* outdiffusion of atomic boron at the silicon/titanium-terminated Ti₅Si₃(0001) surface, 2.1 B atoms/nm², from the lowest-energy site at a depth of 2.15–4.3 Å to the lowest-energy site within 2.15 Å below the surface: BEEF-vdW on rescaled rev-vdW-DF2 geometries (remark: not checked against measurements) overall energy barrier without zero-point correction 3.12 eV
* CuCl(110), ligand transfer Cl* + Al(CH3)3 → CH3* + AlCl(CH3)2, which hands CH3 to a top Cu atom (originally bonded to 3 Cl), A = 1.60 nm² per surface cell: r2SCAN+rVV10 (remark: this method missed its lab check on barriers; a more strongly bound state lies off this path; no saddle was found; the product has a lower form; the whole slab distorted, so it may not be the real surface) overall barrier including desorption (largest rise from any state to a later one) 1.42 eV
* diffusion of subsurface N toward the stepped Ru(101̄5) surface, subsurface (up to 2.15 Å deep) → surface, most stable site of each, for the weakest-bound N at 9.9 atoms/nm² (10/cell), others still adsorbed: r2SCAN+rVV10 on rescaled rev-vdW-DF2 geometries (remark: not checked against measurements; the saddle leads to a state with another adatom moved) overall energy barrier without zero-point correction 1.60 eV
* Re(0001) with 3.8 Br per nm² on its terrace, etch step *ReBr3 + *Br → ReBr4(g) (the Re is an adatom, and takes Br from the terrace), 1.05 nm² cell: rev-vdW-DF2//r2SCAN+rVV10 (remark: not checked against measurements; other bonds change too; the open-shell product is less sure) overall barrier including desorption (largest rise from any state to a later one) 6.40 eV
* outward migration of B at the FM Ni(111) surface, 2.1 at./nm² of B, subsurface-to-surface migration between the most stable sites, starting depth up to 2.15 Å: RPBE on rescaled rev-vdW-DF2 geometries (remark: not checked against measurements) overall energy barrier without zero-point correction 1.45 eV
* β-phase Si₃N₄(0001) with 6.0 Si-H and 6.0 NH per square nanometre, etch step (*N)2(*NH)SiH + HF(g) + HF(g) → (*N)(*NH)SiHF + *NH + HF(g) (HF breaking the Si-N back bond (to *N), with a second HF as the proton's relay), 1.50 nm² slab model: HSE06-D3(BJ)//r2SCAN+rVV10 with a ωB97M-V cluster correction (remark: r2SCAN+rVV10 missed its lab check on barriers; a better way to the gas may need less) overall energy barrier (largest increase from any state to a subsequent one, including desorption) 0.90 eV
* hydroxylated α-Al2O3(0001), with 15.3 bridging OH per nm², reaction O-H* + Mn(iPr-amd)2 → O-Mn(iPr-amd)* + HiPr-amd (first ligand exchange; iPr-amd = N,N'-diisopropylacetamidinato), 1.37 nm² cell: HSE06-D3(BJ)//r2SCAN+rVV10 (remark: r2SCAN+rVV10 missed its lab check on barriers) overall energy barrier including desorption (largest rise from any state to a later one) 1.09 eV
* non-crystalline HfF₄, ligand transfer F* + In(CH3)3 → CH3* + InF(CH3)2, which hands CH3 to a top Hf atom (originally bonded to 6 F), A = 1.39 nm² per surface cell: ωB97M-V//r2SCAN+rVV10 (remark: r2SCAN+rVV10 missed its lab check on barriers; no saddle was found; one site of one small amorphous model; the barrier from the intact adsorbed state is unknown) overall barrier including desorption (largest rise from any state to a later one) 2.31 eV
* Si(100)-(2×1), with one H on each dimer atom, etch step (*Si)2(*SiH)Si• + F2(g) → (*Si)2(*SiH)SiF + F(g) (the dangling bond taking F from F2), 1.18 nm² cell: HSE06-D3(BJ)//r2SCAN+rVV10 with a ωB97M-V cluster correction (remark: r2SCAN+rVV10 missed its lab check on barriers; no saddle was found; other bonds change too; semilocal DFT tends to lower or remove radicals' barriers) overall energy barrier (largest increase from any state to a subsequent one, including desorption) 3.94 eV
* boron ingress at the θ-CuAl₂(001) surface with Al termination, 1.4 B nm⁻², initial state: lowest-energy site ≤ 2.15 Å deep, final state: lowest-energy site 2.15–5 Å deep: RPBE on rescaled rev-vdW-DF2 geometries (remark: not checked against measurements) overall energy barrier without zero-point correction 0.33 eV
* outdiffusion of atomic oxygen at the cobalt/silicon-terminated CoSi₂(110) surface, 1.2 at./nm² of O, subsurface-to-surface migration between the most stable sites, starting depth up to 2.15 Å: r2SCAN+rVV10 on rescaled rev-vdW-DF2 geometries (remark: not checked against measurements; a lower route may have been missed) overall energy barrier without zero-point correction 0.90 eV
* outdiffusion of atomic oxygen at the aluminum/ruthenium-terminated RuAl(110) surface, subsurface (up to 2.15 Å deep) → surface, most stable site of each, for the weakest-bound O at 5.3 atoms/nm² (4/cell), others still adsorbed: RPBE on rescaled rev-vdW-DF2 geometries (remark: not checked against measurements) overall energy barrier without zero-point correction 0.00 eV